At the vdW-DF2 level, Ru(EtCp)2 adsorbed on bare Ni(111) (coverage 1.20 per nm², intact) (remark: partly dissociated, with a bond stretched by over 18%) shows a shortest bond from adsorbate Ru to surface Ni of 2.60 angstrom.